## potassium tellurite (K2TeO3) (P-3), H_i
DD-RSH-CAM results
(+/0) defect level above the top of the valence band: 4.80 eV
(+/0) defect level below the bottom of the conduction band: 2.00 eV
(0/-) defect level above the top of the valence band: 4.88 eV
(0/-) defect level below the bottom of the conduction band: 1.91 eV

## rutile tin dioxide, In_Sn-N_O pair
hybrid DFT (HSE06) results
remark: at or just beyond a band edge in HSE06
(-/2-) defect level above the top of the valence band: 3.15 eV
(-/2-) defect level below the bottom of the conduction band: -0.31 eV

## I-Cu2WS4 (I-42m), N on S's site
hybrid DFT (HSE06) results
(0/-) defect level above the top of the valence band: 0.77 eV
(0/-) defect level below the bottom of the conduction band: 1.56 eV

## petedunnite (CaZnSi2O6), F_O, site 8f at 0.14 0.25 0.68
hybrid DFT (HSE06) results
(+/-) defect level above the top of the valence band: 5.20 eV
(+/-) defect level below the bottom of the conduction band: 0.97 eV

## Ba2 La1 Nb1 O6 (C2/m), v_Nb
hybrid DFT (HSE06) results
(3-/5-) defect level above the top of the valence band: 2.38 eV
(3-/5-) defect level below the bottom of the conduction band: 2.21 eV

## Ag2 B2 S3 Se1 (C2), S_Se
hybrid DFT (HSE06) results
remark: further charges may be stable
(0/2-) defect level above the top of the valence band: 2.48 eV
(0/2-) defect level below the bottom of the conduction band: 0.27 eV

## Cd3 Hg1 Te4 (I-42m), Li_Hg
DD-RSH-CAM results
(0/-) defect level above the top of the valence band: 0.04 eV
(0/-) defect level below the bottom of the conduction band: 1.43 eV

## kyanite (Al2SiO5), Ti_Al, site 2i at 0.45 0.7 0.7
r2SCAN with HSE06 band edges results
(+/0) defect level above the top of the valence band: 3.88 eV
(+/0) defect level below the bottom of the conduction band: 3.81 eV
(0/-) defect level above the top of the valence band: 6.19 eV
(0/-) defect level below the bottom of the conduction band: 1.51 eV